We ran DFT (r2SCAN) on vacancy-mediated migration of Sb in Al1 C1 Ti2 (space group P63/mmc) (substitutional on the Al site, paired with V_Al) (remark: this method missed its lab check; diffusion in real samples may be far faster) and found that its activation energy of diffusion with equilibrium vacancies (against bulk Al) is 3.70 eV.